compound & space group & case & theory & theoretical band gap [eV] \\
\hline
TiNbSiGe & Cm & (010) surface, 3.6 Å film & r2SCAN & 0.00 \\